O6PbTiZn2 in #146 by HSE06 => calculated band-gap energy 2.6 eV
Nb3CuPb in P4/nmm by r2SCAN => volume per atom 19 Å³/atom